orthorhombic FeS$_2$, Sb$_\text{S}$ center, sublattice concentration 1/16 by MACE-MPA-0 (machine-learned potential) => substitution energy 1.67 eV
Sn3Ge2SiN8 [Pm], neutral Ge vacancy (site 2 of 2), 28-atom cell by MS2 => calculated widest gap near the Fermi level 0.546 eV, calculated gap between filled and empty levels 0.000 eV
CdO, thin film exposing the (001) face, film thickness ~12 Å by GGA-PBEsol (remark: doubtful) => density of states within about 0.2 eV of the Fermi level 0.059 states/eV per atom
orthorhombic WMoGeSi$_3$(010) slab [#38], 9.1 Å thick film by GGA-PBEsol (remark: doubtful) => density of states within about 0.2 eV of the Fermi level 0.505 states/eV per atom